hydroxylated bixbyite In2O3(111), with 3.4 bridging OH per nm², adsorbed product of the step O-H* + SiH(NMe2)3 → O-SiH(NMe2)2* + HNMe2, coverage 0.56 per nm² by r²SCAN on r²SCAN+rVV10 geometries (remark: the product may have lower forms) => vacuum level with the adsorbate relative to that of the adsorbate-free surface -0.19 eV
hydroxylated (0001) surface of α-Al2O3 with a bridging OH density of 15.3 nm⁻², adsorbed product of the step O-H* + Ta(NtBu)(NEt2)3 → O-Ta(NtBu)(NEt2)2* + HNEt2, adsorbate coverage of 0.73 per nm² by r²SCAN on r²SCAN+rVV10 geometries (remark: the product may have lower forms) => vacuum level with the adsorbate relative to that of the adsorbate-free surface 0.51 eV
pristine p(2×2)-reconstructed Ge(100) with buckled dimers, intact adsorbed Ru(EtCp)2, adsorbate coverage of 0.78 per nm² by r²SCAN on r²SCAN+rVV10 geometries (remark: partly dissociated, with a bond stretched by over 18%) => vacuum level with the adsorbate relative to that of the adsorbate-free surface -1.20 eV
amorphous InGaZnO4 surface at a coverage of 6.9 OH per nm², intact adsorbed ClF3, adsorbate coverage of 0.86 per nm² by r²SCAN on r²SCAN+rVV10 geometries (remark: one small patch, and a learned potential made the glass; the surface is metastable, as it has a lower form; at best metastable, as a reacted form is lower) => vacuum level with the adsorbate relative to that of the adsorbate-free surface -0.14 eV
bare InP (110) substrate, intact adsorbed hexafluoroacetylacetone (enol), adsorbate coverage of 0.68 per nm² by r²SCAN on r²SCAN+rVV10 geometries => vacuum level with the adsorbate relative to that of the adsorbate-free surface 0.43 eV
amorphous HfO2 bearing 6.7 fluorine atoms per square nanometer, intact adsorbed AsH3, adsorbate coverage of 0.84 per nm² by r²SCAN on r²SCAN+rVV10 geometries (remark: one small patch, and a learned potential made the glass; the surface is metastable, as it has a lower form; a bond of the surface opens) => vacuum level with the adsorbate relative to that of the adsorbate-free surface -0.50 eV
β-Si3N4 (0001) with surface densities of 6.0 nm⁻² for NH2 and 6.0 nm⁻² for NH, adsorbed product of the step N-SiH2Cl* + N2H4 → N-SiH2(NHNH2)* + HCl (earlier: SiH2Cl2 binds at N-H and loses Cl as HCl), adsorbate coverage of 0.67 per nm² by r²SCAN on r²SCAN+rVV10 geometries (remark: the product may have lower forms) => vacuum level with the adsorbate relative to that of the adsorbate-free surface 0.33 eV
bare GaAs(110), intact adsorbed Hf(NMe2)4, coverage 0.74 per nm² by r²SCAN on r²SCAN+rVV10 geometries => vacuum level with the adsorbate relative to that of the adsorbate-free surface -1.23 eV
(101) surface of α-cristobalite SiO2 with a single-silanol density of 4.9 nm⁻², intact adsorbed TaI5, adsorbate coverage of 0.61 per nm² by r²SCAN on r²SCAN+rVV10 geometries => vacuum level with the adsorbate relative to that of the adsorbate-free surface -0.06 eV
hydroxylated monoclinic ZrO2(-111), with 4.5 bridging OH per nm², intact adsorbed SiCl4, coverage 0.75 per nm² by r²SCAN on r²SCAN+rVV10 geometries (remark: partly dissociated, with a bond stretched by over 18%; a bond of the surface opens) => vacuum level with the adsorbate relative to that of the adsorbate-free surface 1.02 eV
bare 4H-SiC(11-20), reacted HBr (split into Br (on Si) and H (on C)), adsorbate coverage of 0.93 per nm² by r²SCAN on r²SCAN+rVV10 geometries (remark: other products may be lower) => vacuum level with the adsorbate relative to that of the adsorbate-free surface 0.13 eV
pristine (0001) facet of hexagonal-phase La2O3, reacted hexafluorobutadiene (split into 3 × F (on La) and C4F3 (on La and O)), adsorbate coverage of 0.83 per nm² by r²SCAN on r²SCAN+rVV10 geometries (remark: other products may be lower) => vacuum level with the adsorbate relative to that of the adsorbate-free surface 0.59 eV
amorphous Ta2O5 with 4.7 OH per nm², adsorbed product of the step O-H* + AlMe2Cl → O-AlMeCl* + CH4, coverage 0.79 per nm² by r²SCAN on r²SCAN+rVV10 geometries (remark: one small patch, and a learned potential made the glass; the surface is metastable, as it has a lower form; the product may have lower forms) => vacuum level with the adsorbate relative to that of the adsorbate-free surface 0.77 eV
fluorinated bixbyite Y2O3(111), with 3.1 bridging F per nm², reacted acetylacetone (enol) (split into C5H7O2 (on Y) and H (on O)), coverage 0.52 per nm² by r²SCAN on r²SCAN+rVV10 geometries (remark: other products may be lower) => vacuum level with the adsorbate relative to that of the adsorbate-free surface -0.27 eV
clean Si0.5Ge0.5(100)-p(2×2) with buckled dimers, reacted WF6 (split into F5W (on Ge and Si) and F (on Si)), adsorbate coverage of 0.82 per nm² by r²SCAN on r²SCAN+rVV10 geometries (remark: one random arrangement of the alloy; other products may be lower) => vacuum level with the adsorbate relative to that of the adsorbate-free surface 0.55 eV
hydroxylated wurtzite-phase ZnO(10-10) carrying 3.0 terminal and 3.0 bridging OH with 3.0 co-adsorbed H2O per nm², reacted MoO2Cl2 (split into ClHMoO3 (with OH from the slab, with no bond to the surface) and Cl (on Zn)), adsorbate coverage of 0.75 per nm² by r²SCAN on r²SCAN+rVV10 geometries (remark: other products may be lower) => vacuum level with the adsorbate relative to that of the adsorbate-free surface 0.70 eV